Calculated properties

At the r2SCAN+rVV10 level, the etch reaction PbF2(s) + 2 HCl(g) → PbCl2(g) + 2 HF(g) of bulk crystalline PbF<sub>2</sub> [Fm-3m] shows an energy of the overall reaction per atom removed of 1.75 eV. According to r2SCAN ΔSCF on r2SCAN+rVV10 geometries, an O atom (bonded to S) of intact adsorbed MeSO3H on clean (100)-oriented TiN surface (adsorption density 0.86 nm⁻²) (remark: not checked against measurements; at best metastable, as a reacted form is lower; the hole is probably overscreened in this small cell; a charge-transfer final state, so the main line may lie higher) has a core-level O 1s binding-energy shift (relative to O bonded to S in gaseous MeSO3H, 1.43 Å from its heavy neighbour, after adding the adsorbate-free surface's work function) of -1.67 eV and a final-state (screening) part of the O 1s shift (relative to O bonded to S in gaseous MeSO3H, 1.43 Å from its heavy neighbour, after adding the adsorbate-free surface's work function) of -2.51 eV. At the PBEsol on r2SCAN geometries level, iron diffusing by the vacancy mechanism in Ni<sub>2</sub>Al<sub>3</sub> [P-3m1] (on the Ni sublattice, in a pair with one Ni vacancy) shows a magnetic moment of Fe at the transition state of 0 Bohr magnetons. At the r2SCAN (VASP) level, Ni_Al at the (111) CTB in Al<sub>3</sub>Sc [Pm-3m] (twin and matrix are mirror images) shows a Q<sub>Bader</sub>(Ni), site nearest the fault plane of -1.3 e, a closest nickel–aluminum contact at the position nearest the plane of the fault of 2.602 Å, a Ni off-site displacement (site nearest the fault plane) of 0.02 Å, a Bader charge of Ni far from the fault of -1.1 e, a minimum Ni–Al distance far from the fault plane of 2.763 Å and an off-site shift Δr(Ni) at a site remote from the fault of 0.01 Å. At the RPBE on r2SCAN geometries level, interstitial Si in amorphous Mo<sub>2</sub>C (starting positions at the largest voids, after relaxation, mean over sites) (remark: not checked against measurements; a learned potential made the glass) shows a solution energy relative to bulk Si of 0.47 eV. At the r2SCAN on r2SCAN+rVV10 geometries level, a C atom (in C5H7O2; bonded to 3 H and C; one of 2 alike) of reacted acetylacetone (enol) (split into C5H7O2 (on In) and H (on O)) on fluorinated bixbyite In<sub>2</sub>O<sub>3</sub>(111) at a bridging F coverage of 3.4 nm⁻² (adsorption density 0.56 nm⁻²) (remark: other products may be lower) shows an initial-state Bader charge of C (no core hole) of -0.07 e, an atoms-in-molecules (AIM) charge on C with the core vacancy present and its charge counted of -1.16 e, a ΔN<sub>Bader</sub> of the adsorbate (core-hole state minus ground state, overestimates charge transfer) of 0.12 and a range (max − min) of C 1s shifts over like atoms in the initial-state approximation of 0.23 eV. According to r2SCAN, interstitial Ta in amorphous Si<sub>2</sub>N<sub>2</sub>O (charge q = 0, average of all cells) (remark: not checked against measurements; a learned potential made the glass; a lower path may be missing; a saddle is unconfirmed; the guest binds to a flaw of the glass in some cells) has an activation barrier for moving 10 Å from the ground-state site of 5.33 eV. At the PBE0-D3(BJ)//ωB97X-D3(BJ) level, the gas-phase protolysis TaBr4F + HF → TaBr3F2 + HBr (remark: the same calculation in ωB97M-V missed its lab check on activation energies) shows a Δ‡H at 298 K (singlet PES, referenced to separated reactants) of -5.0 kJ mol⁻¹. According to RPBE, SiC [F-43m] (under [100] uniaxial compressive stress) has a compressive Cauchy stress at a compressive strain of 0.8% of 2.50 GPa, a compressive Cauchy stress at a compressive strain of 2% of 6.13 GPa, a compressive Cauchy stress at a compressive strain of 4% of 11.8 GPa, a compressive Cauchy stress at a compressive strain of 6% of 16.9 GPa, a compressive Cauchy stress at a compressive strain of 8% of 21.6 GPa and a compressive Cauchy stress at a compressive strain of 10% of 25.7 GPa. According to r2SCAN, an O atom (bonded to 1 Ga and 2 Zn; 2.81 Å from the defect) at an O vacancy with one H 2.5 Å away (charge -1; as H on metal; the missing O was bonded to 2 Ga and 1 Zn; the metals nearest to the vacant site are Ga at 1.4 Å, Zn at 1.6 Å, Ga at 2.9 Å, Ga at 3.4 Å and Zn at 3.4 Å) in amorphous In-Ga-Zn oxide (In:Ga:Zn = 2:3:1) (remark: not checked against measurements; a learned potential made the glass; metals trap two of the electrons, and in HSE06 such forms are almost never as stable as charge +1; without the cell's charged background, about 0.2 eV higher per unit of positive charge; with the core hole its sign may differ) has an initial-state O 1s core-level binding energy shift relative to the O average in the defect-free film of -0.64 eV and an O 1s binding energy shift in the initial-state approximation, relative to the same atom without the defect of -0.16 eV. According to r2SCAN-D4//ωB97X-D3(BJ), gaseous As(NH2)(OtBu)2 (name: aminobis(tert-butoxy)arsine) (remark: not checked against measurements) has a VIE of 8.25 eV and an IE_ad of 7.82 eV. At the r2SCAN-D4//ωB97X-D3(BJ) level, the reactant complex of the gas-phase ligand exchange Cu(dmap)2 + SiH2Cl2 → CuH(dmap) + SiHCl2OCH(CH2N(CH3)2)(CH3) (doublet; dmap: 1-dimethylamino-2-propoxide) (remark: not checked against measurements) shows a relative enthalpy ΔH at 298 K (isolated reactants taken as zero) of -58.9 kJ mol⁻¹. According to r2SCAN+rVV10, the band of the scissor of CH2 bonded to C and three Ru (2 modes per cell) at the reacting site after the step ZnEt* → Zn* + Et* (earlier: ZnEt2 dissociates at its bond to Et) on clean Ru(0001) surface (cell area 1.0 nm²) (remark: such values missed their lab check in r2SCAN+rVV10; the product may have lower forms) has a ν̃_harm of the band's lowest-wavenumber component of 1193 cm^-1 and a max. harmonic freq. in the band of 1198 cm^-1. At the harmonic transition-state theory on RPBE//rev-vdW-DF2 level, the reaction Pt(CH3)2(CO)2* → Pt(CH3)2(CO)* + CO* on Si-terminated PtSi(011) (axes b < a < c) precovered with 15.8 Si per nm² (surface cell area 1.58 nm²) (remark: the surface itself rearranges; the search may have missed a lower arrangement of the layer; may be too fast, as any rise to the separated fragments isn't counted) shows a log₁₀ of the forward rate constant k<sub>f</sub> (s⁻¹) at 200 °C of 7.8, a log₁₀ of the forward rate constant k<sub>f</sub> (s⁻¹) at 300 °C of 8.9, a log₁₀ of the forward rate constant k<sub>f</sub> (s⁻¹) at 400 °C of 9.7 and a log10 of the fraction of gas-phase collisions with the surface that lead to reaction at 300 °C of -9.2. According to HSE06, a Ga vacancy near the interface of pseudomorphic Al0.25Ga0.75N on GaN(0001) (6.1 Å into the Al0.25Ga0.75N from interface 2, the N face, (000-1), of GaN against Al0.25Ga0.75N, at a site bonded to 4 N) (remark: one site in one model; the defect moves or rebonds away from this site; this method missed its lab check) has an isotropic N-14 hyperfine coupling constant of the atom with the largest spin density, charge state +2 of 54.1 MHz. At the r2SCAN level, the Bi<sub>Ge</sub>-C<sub>Ge</sub> associate in Ge (at the measured lattice, charge +1, C3v symmetry, local vibrational mode: the 2nd highest of 2) (remark: less sure, as it changed much with one k-point) shows a proportion of the vibrational mode's kinetic energy localised on the carbon of the defect of 0.95 and a vibration angle of the defect's C atom from a ⟨111⟩ direction of 0 °. According to RPBE//r2SCAN+rVV10, the reaction SiMe3Cl → SiMe3* + Cl* (dissociative adsorption) on bare monoclinic HfO2(-111) (1.31 nm² cell) (remark: not checked against measurements; the product has a lower form) has a product energy referenced to the separated reactants of -0.59 eV. According to rev-vdW-DF2 on r2SCAN+rVV10 geometries, the reaction Y-O + H2 → Y-H + H-O of one molecule with one Y-O bond in amorphous Y2O3 (at the bond with the lowest transition state found) (remark: barely checked against measurements; a learned potential made the glass; probably about 0.2 eV too low, to judge by coupled cluster on molecules; the search is unsure in glasses with a metal; the molecule may have easier ways to react; includes the molecule's move from another atom, where it may react more easily) has an E<sub>a</sub> (from the molecule's lowest state next to the bond) of 0.11 eV. According to rev-vdW-DF2, supported Bi_4 cluster on bare β-phase Si<sub>3</sub>N<sub>4</sub>(0001) (no chemical reaction with the support) (remark: the same calculation in r2SCAN+rVV10 missed its lab check; the surface is metastable, as it has a lower form) has a flat-lying to heaped or upright conversion energy of -0.57 eV. According to rev-vdW-DF2, an ordered monolayer of the phosphonic acid C12H11O3P (R-PO(OH)2 → RPO3H* + ½ H2, R = biphenyl-4-yl) on bare Ta(110) (4.35 molecules per nm², 2 per cell) (remark: not checked against measurements) has a monolayer formation energy per molecule from the uncoated substrate and the vapor (negative values favorable) of -3.54 eV, a reaction energy per unit area relative to the uncoated surface and gas-phase molecules (negative = favorable) of -15.4 eV/nm² and a Φ<sub>bare</sub> of 4.98 eV. At the PBEsol level, diffusion of the pair of substitutional Ru and a vacancy on Al sites along the Σ5 (310)[001] symmetric tilt grain boundary in CsCl-type RhAl (remark: not checked against measurements; a path might leave an antisite behind; not relaxed in its magnetic state; a lower path may exist) shows a migration barrier along the easiest direction, referenced to bulk of -2.74 eV and a migration barrier in the easiest direction minus the bulk's, plus the segregation energy of -4.11 eV. At the binary-encounter-Bethe (BEB) theory on G0W0 levels//ωB97X-D3(BJ) level, gaseous ZnMe(CH2SiMe3) (name: methyl(trimethylsilylmethyl)zinc) (remark: not checked against measurements) shows a σ<sub>ion</sub> (total, electron impact, 70 eV) of 22.5 Å², a σ<sub>ion</sub> (total, electron impact, 100 eV) of 21.8 Å², a σ<sub>ion</sub> (total, electron impact, 200 eV) of 17.4 Å², a σ<sub>ion</sub> (total, electron impact, 500 eV) of 10.5 Å² and a σ<sub>ion</sub> (total, electron impact, 1000 eV) of 6.45 Å². According to rev-vdW-DF2//r2SCAN+rVV10, the etch step *Zr + *OH + HCl(g) → *Zr-Cl + H2O(g) (HCl turning OH into H2O; once the site has reacted with 1 HCl) on bare m-ZrO<sub>2</sub>(001) (1.07 nm² surface cell) (remark: not checked against measurements; the reference surface relaxed to a lower form; the surface is metastable, as it has a lower form) has an adsorption energy E<sub>ads</sub> before reaction (negative = exothermic) of -0.54 eV, a net energy change from isolated reactants to isolated products of -0.12 eV and an energy of the adsorbed products relative to the separated reactants of -0.21 eV. At the ωB97X-D3(BJ) level, the reactant complex of the gas-phase ligand exchange Ni(acac)2 + AlI3 → Ni(acac)I + Al(acac)I2 (triplet; acac: acetylacetonate) shows a nickel–oxygen distance for the bond that the reaction cleaves of 2.05 Å, a Mayer bond index of the Ni-O bond that the reaction cleaves of 0.77, an aluminum–iodine distance for the bond that the reaction cleaves of 2.53 Å, a Mayer bond index of the Al-I bond that the reaction cleaves of 0.92, a Ni–I distance (bond formed in the reaction) of 2.67 Å and a Mayer bond order of the Ni–I bond formed in the reaction of 0.50. According to PBEsol on HSE06 geometries, a C vacancy (charge 0; 2.2 Å into the 4H-SiC from the interface; nearest its centre are O at 0.4 Å, Si at 1.9 Å and Si at 1.9 Å) in a stack of heterostructure of SiO<sub>2</sub> on 4H-SiC with (11-20) substrate orientation (remark: atoms' shifts narrowly missed their lab check; one small model of the interface; atoms move off their sites) has a defect-induced initial-state O 1s core-level shift for one atom 0.4 Å from the defect center of 2.06 eV, a change in Si 2p binding energy on introducing the defect (initial-state model, 2-atom average at 1.9 Å from the defect centre) of 0.91 eV, a defect-induced initial-state Si 2p core-level shift for one atom 2.0 Å from the defect center of 0.77 eV, a defect-induced initial-state Si 2p core-level shift for one atom 2.6 Å from the defect center of -0.66 eV, an initial-state C 1s core-electron binding energy shift (ΔCEBE) induced by the defect on one atom lying 2.9 Å from its centre, the lower in value of 2 classes at that radius of -3.26 eV and an initial-state contribution to the defect-induced C 1s binding-energy shift ΔE<sub>B</sub>, averaged over 2 atoms 2.9 Å from the defect center (algebraically higher of 2 distinct shifts at that distance) of 0.39 eV. At the binary-encounter-Bethe (BEB) theory on Hartree-Fock orbitals with an ωB97M-V threshold level, gaseous GaMe3(AsH3) (name: (arsine)trimethylgallium) (remark: this method missed its lab check) shows a peak electron-impact total ionization cross section (TICS) of 17.6 Å². At the PBEsol level, Mn single adatom on graphene, 3% biaxial stretch (remark: the same calculation in r2SCAN+rVV10 missed its lab check on barriers; a closer site of lower spin may have been missed) shows a surface migration energy by the hopping mechanism, easiest direction of 0.124 eV. At the rev-vdW-DF2 level, an ordered monolayer of the thiol C11H24S (R-SH → RS* + H*, R = undecyl, H* on a surface anion) on bare wurtzite ZnO(10-10) (3.98 molecules per nm², 2 per cell) (remark: not checked against measurements) shows a monolayer formation energy per molecule from the uncoated substrate and the vapor (negative values favorable) of -2.67 eV and a reaction energy per unit area relative to the uncoated surface and gas-phase molecules (negative = favorable) of -10.6 eV/nm². According to LAK on r2SCAN geometries, an O atom (bonded to 3 Ga; 2.44 Å from the defect) at an O vacancy (charge +2; the missing O was bonded to 3 Ga; nearest metals Ga at 1.4 Å, Ga at 2.0 Å, Ga at 2.3 Å, Ga at 2.7 Å and Ga at 3.3 Å) in amorphous-phase Ga<sub>2</sub>O<sub>3</sub> (remark: such values missed their lab check; a learned potential made the glass) has a nuclear quadrupole coupling constant C_Q of ¹⁷O of 5.89 MHz. At the PBEsol level, substitutional Co on a Si site at the C54 TiSi<sub>2</sub>(001)/Ti-terminated TiN(111) coincidence interface (1 solute atom/1.38 nm², supercell matching 7:19 surface cells, rotation θ = 4.2°, ε(TiN) = -3.1%, -3.6%, with a < b < c) (remark: not checked against measurements; an idealized interface, with no sites tried inside the TiN; may depend strongly on the coverage; the host has moments that may be an artifact; the interface was relaxed in a higher electronic state; the solute relaxes over 1 Å off that site) shows an impurity segregation energy at the most favourable site with respect to a substitutional lattice site in bulk TiSi<sub>2</sub> (negative = exothermic) of -1.73 eV. According to optB88-vdW//rev-vdW-DF2, SiHCl<sub>3</sub> adsorbed on Si-terminated CoSi<sub>2</sub>(111) precovered with 4.0 (Cp) per nm² (surface cell area 1.49 nm²) (remark: the same calculation in rev-vdW-DF2 missed its lab check on clean surfaces; the layer has a lower arrangement that the search missed; the clean surface's cell may differ in width) has an adsorption energy relative to that on the clean surface (positive = destabilized) of -0.10 eV. According to ωB97X-D3(BJ), gaseous LaH(OEt)2⁻ (doublet, anion of: diethoxohydridolanthanum) has a Hirshfeld charge of the lanthanum atom of 0.15 e, a Hirshfeld (stockholder) charge of the terminal H directly attached to the central La of -0.33 e, a Hirshfeld charge on each ethoxo ligand of -0.41 e, an integrated spin density on the La atom (Hirshfeld partitioning) of 0.95, a Hirshfeld atomic spin population of the lone hydrogen atom on the central lanthanum of 0.01 and a Hirshfeld spin population on each ethoxo ligand of 0.02.